First-principles data

We ran DFT-HSE06 on Ga on Zr's site next to Sc on Zr's site in monoclinic ZrO2 [P21/c] (charge -1, spin 1/2, about C1 symmetry, nucleus: Zr with 7 O at 2.05 to 2.28 Å, 2.28 Å from the atom with the most spin) (remark: this charge is never the stable one) and found that its quadrupole coupling eQVzz/h of ⁹¹Zr is -38.3 MHz, its field-gradient asymmetry η is 0.51, its net spin on the atom (in its Voronoi cell) is -0.012 electrons, its net s spin on the atom (in its PAW sphere) is -0.002 electrons, its net p spin on the atom (in its PAW sphere) is -0.001 electrons and its net d spin on the atom (in its PAW sphere) is -0.009 electrons.
We ran DFT-HSE06 on a pair made of aluminum at the hafnium position and nitrogen at the oxygen position in ordered Hf0.5Zr0.5O2 [Pc, No. 7] (polar orthorhombic phase, Hf and Zr in alternate (001) planes, charge +1, spin 1/2, on the O site with 2 Hf and 1 Zr at a mean 2.11 Å, about C1 symmetry, nucleus: Zr with 7 O at 2.04 to 2.30 Å, 3.08 Å from the atom with the most spin) and found that its quadrupole coupling eQVzz/h of ⁹¹Zr is -41.7 MHz, its field-gradient asymmetry η is 0.39, its net spin on the atom (in its Voronoi cell) is 0.009 electrons, its net s spin on the atom (in its PAW sphere) is 0.003 electrons, its net p spin on the atom (in its PAW sphere) is 0.001 electrons and its net d spin on the atom (in its PAW sphere) is 0.005 electrons.